{"compound": "Sc2NiPdGa4", "space_group": "No. 38", "method": "r²SCAN", "imaginary part of the interband dielectric function at 3 eV": 13, "imaginary part of the interband dielectric function at 5 eV": 9.2}
{"compound": "ScCu4Ga2", "space_group": "No. 166", "method": "r²SCAN", "D(E_F) [per eV per atom]": 0.52}
{"compound": "SrTiPt2Al", "space_group": "No. 119", "method": "r²SCAN", "DOS(E_F) (with SOC) [per eV per atom]": 0.88}
{"compound": "C14H28MnN6O4S2", "space_group": "No. 2", "method": "r2SCAN+rVV10", "distance to the convex hull [meV per atom]": 161, "atomization energy per atom [eV/atom]": 4.35, "density [g/cm^3]": 1.49}
{"compound": "Mg3CuAl3Si2", "space_group": "No. 189", "method": "r²SCAN", "EFG V_zz (Mg) [×10²¹ V/m²]": -0.32, "EFG asymmetry parameter η at the Mg site": 0.81, "Mg NQCC (absolute value) [MHz]": 1.54, "highest zero-field quadrupole resonance frequency of the Mg nuclei [MHz]": 0.419, "EFG V_zz (Cu) [×10²¹ V/m²]": 1.02, "EFG asymmetry parameter η at the Cu site": 0.00}
{"compound": "La4Ag3Au", "space_group": "No. 123", "method": "r²SCAN", "average Bader volume of La [Å3]": 24.4, "average Bader volume of Ag [Å3]": 30.5, "average Bader volume of Au [Å3]": 31.6}
{"compound": "Zr2Mo", "space_group": "No. 63", "method": "r²SCAN", "average Bader volume of Zr [Å3]": 18.2, "average Bader volume of Mo [Å3]": 24.7}
{"compound": "Bi3Mg2Sb3O14", "space_group": "R-3m", "method": "r²SCAN", "5p orbital population per Sb atom (occupied states)": 1.1, "occupied Sb 5p band centre relative to the VBM [eV]": -5.21, "2p orbital population per O atom (occupied states)": 5.1, "occupied O 2p band centre relative to the VBM [eV]": -2.82}
{"compound": "In2CrF4", "space_group": "I4/mmm", "method": "r2SCAN+U", "σ_abs/V for a small spherical nanoparticle in water at λ = 400–700 nm [μm²/μm³]": 2.9, "σ_abs/V for a small spherical nanoparticle in water at λ = 700–1350 nm [μm²/μm³]": 8.0}
{"compound": "Tl2AgICl4", "space_group": "No. 10", "method": "HSE", "calculated band-gap energy [eV]": 2.43}
{"compound": "CsLiAuSb", "space_group": "No. 160", "method": "r2SCAN+rVV10", "imaginary part of the interband dielectric function at 3 eV": 9.2, "imaginary part of the interband dielectric function at 5 eV": 4.0}
{"compound": "TiTa2O6", "space_group": "No. 136", "method": "HSE", "max. abs. magnetic moment per Ti atom (within atomic spheres) [μB]": 1.16}